Computed values

1. NiPt2Si2 in P-1: DFT-r2SCAN volume 14.1 Å³/atom
2. C12H9F3N2Si in P-1: r²SCAN+rVV10 volume 9.9 Å³/atom